When substitutional germanium on an tantalum site in a-Ta$_4$N (mean over sites) is calculated with RPBE on r2SCAN geometries (remark: not checked against measurements; a learned potential made the glass; other atoms move most in some hops; some hops don't start from their lowest state; sites were chosen for an easy hop of the host's atom), the energy barrier for hopping into an adjacent Ta vacancy is 0.63 eV. When C on Si's site next to C on Si's site in diamond cubic Si [Fd-3m] (net spin 1 μB at charge -1 and 0 μB at charge -2) is calculated with DD-r2SCAN (remark: the pair isn't bound at some charges; such barriers missed their lab check, and real ones can be far lower), the classical barrier for electron capture at charge state -1 (configuration-coordinate diagram) is 0.01 eV, the E$_b$ (Marcus), electron capture, q = -1 is 0.01 eV and the Marcus barrier for hole capture in charge state -2 is 1.52 eV. When the Tc$_{Ge}$ defect in argutite (GeO$_2$) (charge -1, spin 1, about D2h symmetry, nucleus: Ge with 6 O at 1.83 to 1.93 Å, 2.9 Å from the atom with the most spin, mean of 2 alike) is calculated with r2SCAN on HSE06 geometries, the ⁷³Ge NQCC (eQV_zz/h) is -26.8 MHz and the net unpaired spin inside the atomic Voronoi polyhedron is -0.003 electrons. We ran transition-state theory on r2SCAN+rVV10 with rev-vdW-DF2's prefactor on an isolated Na adatom on the clean (001) surface of tetragonal β-Mo$_2$N-type W$_2$N (remark: this method missed its lab check on barriers; the slab's magnetism may be an artefact; the surface is metastable, as it has a lower form) and found that its hopping rate per path in the easiest direction at 25 °C is 1.5e+09 s⁻¹, its hopping rate per path in the easiest direction at 100 °C is 6.6e+09 s⁻¹, its hopping rate per path in the easiest direction at 250 °C is 3.5e+10 s⁻¹ and its hopping rate per path in the easiest direction at 400 °C is 8.9e+10 s⁻¹. We ran r2SCAN+rVV10 on an N atom (bonded to 2 C and Hf) of intact adsorbed Hf(NEt2)4 on bare Ru(0001) slab (coverage 0.63 per nm²) and found that its bond length d(N-C) is 1.46 angstrom, its bond length d(N-Hf) is 2.13 angstrom and its height along the surface normal, measured from the adsorbate-free slab's topmost heavy atom is 4.7 angstrom. When the etch step (*C)Si(OH)3 + H2O(g) → *CH + Si(OH)4(g) (H2O breaking the last Si-C back bond; once the site has reacted with 2 H2O) on 4H-SiC(0001) surface with each topmost Si atom terminated by one H atom (0.98 nm² cell) is calculated with r2SCAN+rVV10 (remark: on the hexagonally stacked one of this polytype's two terraces; charges from the smooth valence density), the Bader charge on the reacting C in the TS is -2.44 e, the Bader charge on the reacting Si in the TS is 2.93 e, the Bader charge on the reacting O in the TS is -1.34 e and the Bader charge on the reacting H in the TS is 0.65 e. We ran r²SCAN on an O atom (bonded to 1 In, 1 Ga and 1 Zn; 2.58 Å from the defect) at interstitial H (charge -1; as H on metal; nearest metals Ga at 1.8 Å, In at 1.9 Å, Ga at 2.6 Å, In at 2.8 Å and Zn at 3.5 Å) in InGaZnO$_4$ (amorphous, quench rate = 3 K/ps) (remark: such values missed their lab check; a learned potential made the glass; usually not the lowest form at this charge; includes a lasting rearrangement of the glass) and found that its ¹⁷O QCC (C_Q) is 4.67 MHz and its η (EFG) is 0.72. We ran PBEsol on r2SCAN geometries on the Pd$_{N}$ defect in TaTiN$_2$ [I4$_1$/amd] (an ordered alloy) (remark: not checked against measurements) and found that its solution energy of Pd relative to bulk Pd and N$_2$ is 6.10 eV. When the ligand redistribution WH$_3$Cl$_2$(g) + SiH$_4$(g) → WH$_4$Cl(g) + SiH$_3$Cl(g) is calculated with transition-state theory with Eckart tunneling on r2SCAN-D4//ωB97X-D3(BJ) (remark: not checked against measurements; strong spin-orbit coupling is left out), the log₁₀ of the second-order rate constant (cm³ molecule⁻¹ s⁻¹) in the infinite-pressure limit at 100 °C is -24.1, the log₁₀ of the second-order rate constant (cm³ molecule⁻¹ s⁻¹) in the infinite-pressure limit at 200 °C is -21.8, the log₁₀ of the second-order rate constant (cm³ molecule⁻¹ s⁻¹) in the infinite-pressure limit at 300 °C is -20.3 and the log₁₀ of the second-order rate constant (cm³ molecule⁻¹ s⁻¹) in the infinite-pressure limit at 400 °C is -19.2. When the hexagonal La$_2$O$_3$(0001) surface, bare to begin with, after 7.5 O per nm² were each replaced by 2 Cl (1.20 nm² cell) is calculated with r2SCAN+rVV10 (remark: a rebuilt layer, which a real surface needn't reach), the broken backbonds per supercell is 9. When an O atom (bonded to 1 In, 2 Ga and 1 Zn at 1.88 to 2.20 Å) in In-Ga-Zn oxide (amorphous, 1:4:1 metal atomic ratio) (defect-free, quenched sample 3) is calculated with LAK on r2SCAN geometries (remark: such values missed their lab check; a learned potential made the glass), the ¹⁷O QCC (C_Q) is 2.45 MHz. When gaseous RuMeF (name: fluoro(methyl)ruthenium) is calculated with G0W0@ωB97X-D3(BJ)//ωB97X-D3(BJ) (remark: not checked against measurements), the ionisation energy of occupied level 13, counted from the highest, degenerate levels grouped is 14.7 eV, the ionisation energy of occupied level 14, counted from the highest, degenerate levels grouped is 15.3 eV, the ionisation energy of occupied level 15, counted from the highest, degenerate levels grouped is 21.8 eV and the ionisation energy of occupied level 16, counted from the highest, degenerate levels grouped is 34.3 eV. We ran r2SCAN-D4/SMD//B3LYP-D4 on the aqueous H$_3$PO$_4$ etching step that cleaves the Sb-O bond of Sb(OH)$_2$-OSb(OH)$_2$, a cluster representing the native oxide of an III-V compound of Sb (3 further explicit waters, etchant at 1 mol/L, associative path) (remark: this method missed its lab check) and found that its Gibbs free energy of association of the separated reactants into the reactant complex at 25 °C is -8.9 kJ mol⁻¹. When the Tc$_{Ti}$ defect in rutile TiO$_2$ [P4$_2$/mnm] (net spin 3 μB at charge 0 and 2 μB at charge -1) is calculated with HSE (remark: depends on the cell's size; from an extrapolated curve; such barriers missed their lab check, and real ones can be far lower), the classical barrier for electron capture at charge state 0 (configuration-coordinate diagram) is 0.04 eV and the E$_b$ (Marcus), electron capture, q = 0 is 0.05 eV. When the band of the O-H stretch of OH bonded to Hf and Si (one mode per cell) at the reacting site after the step Hf-O-H* + ZnEt2 → Hf-O-ZnEt* + C2H6 (earlier: HfCl4 binds at O-H and loses Cl as HCl, then H2O replaces the grafted group's Cl with OH, releasing HCl (three times)) on hydroxylated α-cristobalite SiO$_2$(101) (single silanols, 4.9 OH/nm²) (1.6 nm² cell) is calculated with rev-vdW-DF2 (remark: not checked against measurements; the product may have lower forms), the IR intensity per cell from the dynamic dipole normal to the surface is 12 km/mol. When carbon hopping between interstitial positions in AlTi$_2$N [P6$_3$/mmc] (at rest C takes a site of N and pushes that atom out, in the fastest direction, within the (001) plane, under 1 bar each of CH4 and H2, as if the solution stayed dilute and no compound formed) is calculated with PBEsol + harmonic transition-state theory on rescaled r2SCAN geometries and vibrations (remark: not checked against measurements; the lowest interstitial has a host atom off its site, which may take a high barrier to reach; in the undisturbed crystal it would dissolve less, bind to vacancies more strongly and perhaps move faster; reaching this path from the most stable site may cost more; beyond the dilute limit, so only a formal value), the base-10 logarithm of the permeability in atoms per meter per second at 800 °C is 12.1. When the reaction Al(N(CH3)2)I* → AlI* + N(CH3)2* on Al/Cu-terminated θ-CuAl2(101) is calculated with harmonic transition-state theory on r2SCAN+rVV10//rev-vdW-DF2 (remark: the same calculation in rev-vdW-DF2 missed its lab check on barriers), the lg(k$_{fwd}$/s⁻¹) at 200 °C is 4.6, the lg(k$_{fwd}$/s⁻¹) at 300 °C is 6.2, the lg(k$_{fwd}$/s⁻¹) at 400 °C is 7.2 and the log10(k$_{rev}$/s⁻¹) at 300 °C, per site at unit coverages is 6.6. When the band of the symmetric N-H stretch of weakly hydrogen-bonded NH2 bonded to Si (one mode per cell) at the reacting site before the step N-H* + SiHCl3 → N-SiHCl2* + HCl on (0001)-oriented β-Si$_3$N$_4$ with 6.0 NH$_2$ and 6.0 NH surface species per nm² (1.5 nm² cell) is calculated with rev-vdW-DF2 (remark: not checked against measurements), the IR intensity per cell from the dynamic dipole normal to the surface is 0.1 km/mol. We ran r²SCAN on an In atom (with a share of the trapped electrons; neighbours O at 2.15, 2.18, 2.20 and 2.47 Å; nearest metal Ga at 2.70 Å; 2.86 Å from the defect) at interstitial H (charge -1; as a hydroxyl; nearest metals Ga at 2.3 Å, Ga at 2.5 Å, In at 2.6 Å, Ga at 2.6 Å and In at 2.9 Å) in indium gallium oxide (amorphous, 1 In per 1 Ga) (remark: not checked against measurements; a learned potential made the glass; metals trap two of the electrons, and in HSE06 such forms are almost never as stable as charge +1; includes a lasting rearrangement of the glass; without the cell's charged background, about 0.2 eV higher per unit of positive charge; with the core hole its sign may differ) and found that its initial-state In 1s core-level binding energy shift relative to the In average in the defect-free film is 0.43 eV and its In 1s BE shift (initial state only, same atom, defective minus pristine) is 0.25 eV. When vanadium solute at the Σ9 (114)[1$\bar{1}$0] coincidence-site-lattice symmetric tilt boundary in bcc molybdenum (substituting for Mo 2.9 Å from the boundary plane, one solute atom per 0.84 nm²) is calculated with r²SCAN (remark: this method missed its lab check), the ΔE$_{seg}$ (bulk Mo substitutional reference, negative = exothermic segregation) is 0.07 eV. We ran r2SCAN+rVV10//rev-vdW-DF2 on SiH$_3$Cl adsorbed on the mixed cobalt/silicon-terminated (100) face of CoSi already covered with 4.3 PF$_3$ species per square nanometer (1.17 nm² cell) (remark: the slab's lower magnetic state isn't used; a rough estimate, and no saddle; the path's top lies elsewhere) and found that its energy for the molecule to squeeze through the adlayer, with the gas-phase molecule as zero is 0.01 eV. When randomly placed F atoms on W sites in W [Im-3m] (3.0 per 100 lattice sites) is calculated with GGA-PBEsol (remark: many defects may have changed form on relaxing), the typical F–F nearest-neighbor distance is 5.56 angstrom, the typical interatomic distance from fluorine to the closest tungsten atom is 2.21 angstrom and the typical W–W nearest-neighbor distance is 2.70 angstrom. We ran DD-RSH-CAM on the Pd$_{i}$ defect in orthorhombic GeSe (remark: a lower state may be missing; a charge may not be stable; this method missed its lab check on levels) and found that its zero-phonon line for electron capture in charge state +1 is 0.91 eV. When the band of the O-H stretch of hydrogen-bonded OH bonded to two Al (the 3rd highest in wavenumber of 4 such; one mode per cell) at the reacting site after the step O-H* + (O)2HfCl2* → (O)3HfCl* + HCl (earlier: HfCl4 binds at O-H and loses Cl as HCl, then the grafted group loses Cl as HCl to another O-H) on hydroxylated α-Al2O3(0001), with 15.3 bridging OH per nm² (1.4 nm² cell) is calculated with rev-vdW-DF2 (remark: such values missed their lab check in r2SCAN+rVV10; the product may have lower forms), the band position (harmonic approximation) is 3574 cm^-1.